Q: What does DFT-LDA give for Li3N4Ni4Sr3 (Immm, No. 71)?
A: The incompressibility is 85 GPa.

Q: What does r2SCAN meta-GGA give for InIr2Sr2 (C2/c, No. 15)?
A: The incompressibility is 71 GPa.

Q: What does r2SCAN meta-GGA give for Gd2O5Zr (Pnma, No. 62)?
A: The incompressibility is 125 GPa.

Task: estimate the r2SCAN meta-GGA result for K3Ca(BO3)2 (C2/m).
Answer: incompressibility 43 GPa

Q: What does r2SCAN+rVV10 give for Cd2MgSe4Zn (I-4, No. 82)?
A: The incompressibility is 56 GPa.

Task: estimate the r2SCAN+rVV10 result for In4S2Te3 (C2/m, No. 12).
Answer: incompressibility 45 GPa

Task: estimate the r2SCAN meta-GGA result for KNaNbOF5 (P4/nmm).
Answer: incompressibility 35 GPa

Task: estimate the r2SCAN meta-GGA result for CEu2Ni2Si (Immm, No. 71).
Answer: incompressibility 91 GPa

Task: estimate the r2SCAN meta-GGA result for AlHf3N2 (P6_3/mmc, No. 194).
Answer: incompressibility 193 GPa

Task: estimate the r2SCAN meta-GGA result for η-carbide CFe6Mo6.
Answer: incompressibility 230 GPa

Task: estimate the r2SCAN meta-GGA result for Ag2RuSc8 (C2/m, No. 12).
Answer: incompressibility 78 GPa

Task: estimate the r2SCAN+rVV10 result for InSiS3 (P-31m).
Answer: incompressibility 36 GPa

Task: estimate the r2SCAN meta-GGA result for Co2Ga3Tm (P6/mmm, No. 191).
Answer: incompressibility 125 GPa

Q: What does r2SCAN+rVV10 give for In2S2Te (Cc, No. 9)?
A: The incompressibility is 27 GPa.

Task: estimate the r2SCAN+U result for CuCo2O4 (I41/amd).
Answer: incompressibility 213 GPa

Q: What does r2SCAN+rVV10 give for Se7Y5 (C2/m, No. 12)?
A: The incompressibility is 71 GPa.

Task: estimate the r2SCAN meta-GGA result for Co17Mo12 (R3m, No. 160).
Answer: incompressibility 193 GPa

Q: What does r2SCAN meta-GGA give for MnPt7 (Fm-3m, No. 225)?
A: The incompressibility is 249 GPa.

Q: What does r2SCAN meta-GGA give for Co3O6Rb (C2/m, No. 12)?
A: The incompressibility is 74 GPa.

Task: estimate the r2SCAN meta-GGA result for NTa3Zr3 (Fd-3m, No. 227).
Answer: incompressibility 160 GPa

Task: estimate the r2SCAN+rVV10 result for Bi5MnNd3 (P6_3/mcm, No. 193).
Answer: incompressibility 60 GPa

Task: estimate the r2SCAN meta-GGA result for BiScSe (P4/nmm).
Answer: incompressibility 53 GPa

Task: estimate the r2SCAN+D4 result for ClSTi (Pmmn, No. 59).
Answer: incompressibility 28 GPa

Q: What does r2SCAN meta-GGA give for C3Fe17Tm2 (R-3m, No. 166)?
A: The incompressibility is 156 GPa.

Q: What does r2SCAN meta-GGA give for Al3FeSc4 (P4/mmm, No. 123)?
A: The incompressibility is 81 GPa.

Task: estimate the r2SCAN meta-GGA result for RbScO2 (P63/mmc).
Answer: incompressibility 106 GPa

Task: estimate the r2SCAN meta-GGA result for zavaritskite (BiFO) (P4/nmm, No. 129).
Answer: incompressibility 101 GPa

Q: What does r2SCAN+rVV10 give for Ba3Au2O (Cmcm)?
A: The incompressibility is 35 GPa.

Q: What does r2SCAN+rVV10 give for cubic Ca3N2?
A: The incompressibility is 74 GPa.

Task: estimate the r2SCAN meta-GGA result for NNi2Zr4 (Fd-3m, No. 227).
Answer: incompressibility 155 GPa

Q: What does r2SCAN+rVV10 give for wurtzite MgS (P6_3mc, No. 186)?
A: The incompressibility is 61 GPa.
When MgS (Fm-3m) is measured, the bulk modulus is 78.9 GPa.

Task: estimate the DFT (PBEsol) result for Sc5Se4Si (I4/m, No. 87).
Answer: incompressibility 87 GPa